Simulation summary

According to DFT (r2SCAN), Co2 Ir1 Ti1 [P4/mmm] (-0.5% (110) biaxial strain) has a strain along the (110) plane normal of 0.316 %.
At the DFT (PBEsol) level, anatase-type ZrO2 [I41/amd] (-1% biaxial strain in the (110) plane) shows a strain along the (110) plane normal of 1.285 %.
According to DFT (PBE), Ba1 O6 Sr1 Zr2 [P4/mmm] (-0.8% (110) biaxial strain) has a strain along the (110) plane normal of 0.553 %.
At the DFT (r2SCAN) level, rutile IrO2 (+1% (110) biaxial strain) shows a strain along the (110) plane normal of -0.526 %.
According to DFT-LDA, Mn1 Se1 [I-4m2] (+2% (110) biaxial strain) has a strain along the (110) plane normal of -3.111 %.
According to DFT (PBE), Cu1 La1 O1 Se1 [P4/nmm] (-1% (110) biaxial strain) (remark: doubtful) has a strain along the (110) plane normal of 0.859 %.
According to DFT (PBE), Ni2B [I4/mcm] (+1% biaxial strain in the (110) plane) has a strain along the (110) plane normal of -0.752 %.
According to DFT (PBEsol), S1 Si1 Zr1 [P4/nmm] (+1.6% (110) biaxial strain) has a strain along the (110) plane normal of -0.561 %.
According to DFT (PBEsol), F1 H1 K2 [P4/mmm] (+1% (110) biaxial strain) has a strain along the (110) plane normal of -0.417 %.
At the DFT (PBEsol) level, Al4 Ni15 Ti1 [P4/mmm] (+1.5% (110) biaxial strain) shows a strain along the (110) plane normal of -0.997 %.
According to DFT (r2SCAN), C1 N2 Ti2 Zr1 [I4/mmm] (-4.5% (110) biaxial strain) has a strain along the (110) plane normal of 2.191 %.
At the DFT (PBE) level, Nb1 P1 [I4_1md] (+1.5% (110) biaxial strain) shows a strain along the (110) plane normal of -0.616 %.
According to DFT (r2SCAN), Mo1 Nb2 Ru9 [P4/mmm] (-3% (110) biaxial strain) has a strain along the (110) plane normal of 2.307 %.
At the DFT (r2SCAN) level, In3GaTe4 [I422] (-3% biaxial strain in the (110) plane) shows a strain along the (110) plane normal of 1.925 %.
According to DFT (PBE), LiCdPO4 [I-4] (+0.8% biaxial strain in the (110) plane) has a strain along the (110) plane normal of -0.829 %.
At the DFT (r2SCAN) level, ThAu2Al2 [P4/nmm] (-1.5% biaxial strain in the (110) plane) shows a strain along the (110) plane normal of 1.581 %.
According to DFT (PBEsol), O6 Pb2 Ti1 Zr1 [P4mm] (+1.2% (110) biaxial strain) has a strain along the (110) plane normal of -0.844 %.
At the DFT (PBEsol) level, Br1 Hg2 I1 [I4mm] (+3% (110) biaxial strain) shows a strain along the (110) plane normal of -1.472 %.
At the DFT (r2SCAN) level, body-centered tetragonal Sn [I4/mmm] (+2.4% (110) biaxial strain) shows a strain along the (110) plane normal of -3.184 %.
At the DFT (r2SCAN) level, Ge3 La1 Rh1 [I4mm] (-2.4% (110) biaxial strain) shows a strain along the (110) plane normal of 2.227 %.
At the DFT (PBEsol) level, Cu1 Ga1 Ni4 Se8 [F-43m] (+0.75% (110) biaxial strain) (remark: doubtful) shows a strain along the (110) plane normal of -0.752 %.
According to DFT (PBE), Ba2 O6 Ti1 Zr1 [P4/mmm] (+3% (110) biaxial strain) has a strain along the (110) plane normal of -1.708 %.
According to DFT (PBEsol), Hf1 O8 Ti1 Zr2 [I-42m] (-1% (110) biaxial strain) has a strain along the (110) plane normal of 1.377 %.
According to DFT (PBE), Ba2 Nb1 O6 Ru1 [P4/mmm] (+1.6% (110) biaxial strain) has a strain along the (110) plane normal of -1.066 %.